r2SCAN+rVV10//rev-vdW-DF2 gives CH on Ru(0001) with 3.9 preadsorbed CO per nm² (supercell area of 1.02 nm²) (remark: the same calculation in rev-vdW-DF2 missed its lab check on clean surfaces) an E_f (vs. CH₄(g), H₂(g)) of 0.57 eV and a change in adsorption energy relative to the clean surface (positive = weaker binding) of 0.12 eV.
RPBE//rev-vdW-DF2 gives Mo(CH₃)Br₃ on the (110) surface of molybdenum (remark: the same calculation in rev-vdW-DF2 missed its lab check; some starts fell apart, so it may be short-lived) a formation energy relative to Mo(s), HBr(g), CH₄(g) and H₂(g) of -2.97 eV.
HISS gives Cl interstitial in amorphous InGaZnO₄ (cooling rate 3 K/ps) (EF = E_CBM, with respect to ½Cl₂, site geometry at charge -1: chloride ion, d(Cl–In) = 2.64 Å, d(Cl–Ga) = 2.65 Å) (remark: a learned potential made the glass; not checked against measurements; one site in one model) an E_f (q = -1) of -1.55 eV.